Computed values

Compound, Symmetry, Method, Modulus of rigidity [GPa], Modulus of elasticity in tension [GPa]
Rb2MgBr4, I4/mmm, r²SCAN+rVV10, 9, 24